r2SCAN with spin–orbit coupling run on Ga2SnSe4 (Cccm) finished: a-axis electrical conductivity per relaxation time σ/τ of the undoped material at 900 K = 0.00029 ×10¹⁸ per Ω m s, σ_b/τ (undoped, 900 K) = 0.00030 ×10¹⁸ per Ω m s, c-axis electrical conductivity per relaxation time σ/τ of the undoped material at 900 K = 0.00086 ×10¹⁸ per Ω m s
DFT (r2SCAN) run on farringtonite (Mg3(PO4)2), 300 K finished: κ_ph = 7.6 W m⁻¹ K⁻¹, phonon thermal conductivity of the isotopically pure crystal = 7.7 W m⁻¹ K⁻¹, lattice thermal conductivity κ_L for 100 nm grains = 5.5 W m⁻¹ K⁻¹, lattice thermal diffusivity = 3.5 mm²/s, ρc_v = 2.19 MJ/(m³ K), heat-capacity-weighted mean anharmonic linewidth relative to frequency (%) = 1.5
HSE06 with spin–orbit coupling run on CoAsS (Pmn21), n-type conduction finished: S at carrier concentration 1e+18 cm⁻³ and T = 600 K = -626 uV/K, S at carrier concentration 1e+19 cm⁻³ and T = 600 K = -433 uV/K, S at carrier concentration 1e+20 cm⁻³ and T = 600 K = -253 uV/K, S at carrier concentration 1e+21 cm⁻³ and T = 600 K = -136 uV/K
DFT (r2SCAN) run on AgBiZnO4 (Imma) (remark: without LO-TO splitting) finished: highest Γ-point phonon frequency = 524 1/cm
r2SCAN+U run on CoTiO3 (R-3) finished: magnetization M = 0.00 μB per atom
DFT (r2SCAN) run on CuCoGeS4 (Imma) finished: u_rms(Ge) along a at 298 K = 0.081 angstrom, root-mean-square displacement of germanium atoms along b at 298 K = 0.072 angstrom, Ge c-axis RMS displacement at 298 K = 0.070 angstrom, u_rms(S) along a at 298 K = 0.070 angstrom, root-mean-square displacement of sulfur atoms along b at 298 K = 0.072 angstrom, S c-axis RMS displacement at 298 K = 0.069 angstrom
r2SCAN with spin–orbit coupling run on LaBiO4 (P21/c), electrons finished: S at carrier concentration 1e+18 cm⁻³ and T = 300 K = -427 uV/K, S at carrier concentration 1e+19 cm⁻³ and T = 300 K = -236 uV/K, S at carrier concentration 1e+20 cm⁻³ and T = 300 K = -85 uV/K, S at carrier concentration 1e+21 cm⁻³ and T = 300 K = -33 uV/K
DFT (r2SCAN) run on Ca2ZnSnO5 (Cmc21), at 600 K finished: phonon frequency below which 50% of the heat is carried = 90 1/cm, phonon frequency below which 90% of the heat is carried = 261 1/cm
DFT (r2SCAN) run on Ni2HfSb (P63/mmc) finished: average phonon frequency of the Ni atoms = 168 1/cm, average phonon frequency of the Hf atoms = 109 1/cm, average phonon frequency of the Sb atoms = 150 1/cm
DFT (r2SCAN) run on Ba2Gd(CO3)2F3 (Pbcn), at 600 K finished: median free path ℓ of the phonons that carry heat = 9.0 nm, median v_g of heat-carrying phonons = 2.2 km/s, median lifetime of heat-carrying phonons = 4.0 ps
r2SCAN+rVV10 run on rhombohedral Sb (R-3m), 300 K finished: phonon frequency below which 50% of the heat is carried = 48 1/cm, phonon frequency below which 90% of the heat is carried = 82 1/cm
HSE06 with spin–orbit coupling run on BaGaH5 (P21), electrons finished: S at carrier concentration 1e+18 cm⁻³ and T = 300 K = -514 uV/K, S at carrier concentration 1e+19 cm⁻³ and T = 300 K = -318 uV/K, S at carrier concentration 1e+20 cm⁻³ and T = 300 K = -138 uV/K, S at carrier concentration 1e+21 cm⁻³ and T = 300 K = -25 uV/K